Simulation summary

hybrid DFT (HSE06) predicts that the point defect Ag(Pd) (site 3 of 4) in keithconnite (Pd20Te7) (site fraction 1/20) has a substitution energy E_sub of 0.56 eV.
mBEEF predicts that the point defect v(Sn) (q = 0) in Al3CoLa3Sn2 (No. 157) (supercell size: 27 atoms) has an average DOS within approximately ±0.4 eV of the Fermi level of 0.549 states/eV per atom.
DFT (r2SCAN) predicts that the point defect Li(Al) in Al2NiO4 (No. 141) (site fraction 1/8) (remark: doubtful: it includes the strain energy of another functional's geometry) has a substitution energy E_sub of 2.82 eV.
hybrid DFT (HSE06) predicts that a (11-20)-oriented AsC2GaMn4 surface (No. 187) (7.3 Å thin film) has an average DOS within approximately ±0.2 eV of the Fermi level of 0.319 states/eV per atom, a spin polarization near the Fermi level of 12.08 % and a highest spin magnetic moment among all atomic sites of 3.171 μB.
PET-OMat-S (machine-learned potential) gives CdPbRb2 (No. 63) a K0 of 10 GPa.
DFT (r2SCAN) gives the (11-20) surface of Sc2CS (P63/mmc) (3.4 Å film) a calculated energy gap of 1.65 eV.
DFT (r2SCAN) predicts that Ag substituting for Rh (next to 10 Co and 2 Rh) in Rh3Co7 (Cm) (1 in 9) has a lattice parameter a of 4.482 angstrom, a b lattice parameter of 12.96 angstrom, a unit-cell edge length c of 4.115 angstrom, a mean distance between the dopant and its 12 nearest neighbours of 2.605 angstrom and a relative change in volume per atom of 0.798 %.
DFT (PBEsol) gives the (11-20) surface of Ge5SSe3Te (R3m) (5.9 Å film) a calculated direct band gap of 0.681 eV.